Simulation summary

Calculations on polar orthorhombic (Pca21) HfO2 with Nb on 6.25% of the cation sites and N on 3.12% of the anion sites (σ = 0, Hf30Nb2O62N2 SQS (one configuration), lowest path found for P reversal of 32 f.u., no constraint on the path) with DFT (PBEsol) (remark: not checked against measurements) yield a ferroelectric switching energy barrier of 59.9 meV per formula unit.